Bi3Se4Br (C2/m) by HSE06@PBE → calculated band gap Eg 1.5 eV
Ag2S (P212121) by r2SCAN meta-GGA → total-energy difference E − E_Cmcm 25.28 meV/atom
Bi4MnScCa2 (P-4m2) by PET-OMat-S (machine-learned potential) → frequency of the lowest Γ-point optical mode (negative values denote imaginary frequencies) -26.20 cm^-1
ordered In0.5Ga0.5N (P-4m2), biaxial ε∥ = +0.5%, (001) plane by PET-OMAD-S (machine-learned potential) → frequency of the lowest Γ-point optical mode (negative values denote imaginary frequencies) 142.4 cm^-1
ordered WS0.5Se1.5 (P3m1) by DFT (PBEsol) (remark: doubtful: it includes the strain energy of another functional's geometry) → heat of formation -0.7 eV atom⁻¹
CuCa2 (Pnma), +3.6% axial strain in the [100] direction by DFT (PBEsol) → near-Fermi-level density of states (DOS, window half-width ≈ 0.4 eV) 0.787 states/eV per atom, strain-induced change in total energy 2.877 meV/atom
ZrTaCN (P3m1), -1.2% axial strain in the [1-100] direction by WC → calculated band gap Eg 0.0 eV
ordered In0.5Ga0.5As0.5Sb0.5 (Pm) by SevenNet-0 (machine-learned potential) → heat of formation -0.2 eV atom⁻¹
chalcopyrite ZnSnP2 (I-42d) by PET-OMAD-S+D3(BJ) (machine-learned potential) → mean atomic volume 22 Å^3/atom
AlGaBAs3 (P3m1) by r2SCAN meta-GGA → hole effective mass (harmonic mean over directions) 0.172 m0, GH 55.38 GPa, Hill-averaged Young's modulus 136.4 GPa, elastic stiffness constant C11 154.6 GPa, elastic stiffness constant C12 44.72 GPa
Ga5AlP6 (Cm), +2% biaxial (100) strain at constant perpendicular cell length by GFN1-xTB (tight binding) → strain-induced change in total energy 9.009 meV/atom, average in-plane normal stress (+ tensile, − compressive) 3.085 GPa
ordered ZnSn0.5Ge0.5N2 (Pc), biaxial ε∥ = -0.5%, (010) plane by DFT (PBE) → longest Zn–neighbour distance in the first coordination sphere 2.123 Å, out-of-plane strain normal to (010) 0.373 %
ordered YIn0.5Ga0.5O3 (P-6m2), +2% axial strain in the [11-20] direction by DFT (PBEsol) → mean atomic volume 13 Å^3/atom
MgSb2O6 (P-421m) by r2SCAN meta-GGA → energy relative to the ordered P42/mnm structure 145.7 meV/atom
Al2Ga3ScAs6 (P3m1) by r2SCAN meta-GGA → hole effective mass (harmonic mean over directions) 0.297 m0
ordered WSe0.5Te1.5 (P3m1), biaxial ε∥ = -0.8%, (0001) plane by PBE+D3(BJ) → a 3.415 Å, unit-cell parameter c 13.54 Å, crystallographic density Dx 10.07 g/cm^3, mean nearest-neighbour (NN) spacing 2.660 Å, shortest W–neighbor distance in the first coordination shell 2.554 Å, longest W–neighbour distance in the first coordination sphere 2.720 Å